{"formula": "Sr₂Ca₆RhAg", "sg": "Fm3̄m", "xc": "r2SCAN meta-GGA", "shear modulus G [GPa]": 11.9, "Young modulus [GPa]": 30.5, "Poisson's coefficient ν": 0.28, "volumetric mass density [g/cc]": 2.67, "modulus of hydrostatic compression [GPa]": 23.2, "A_U": 0.18}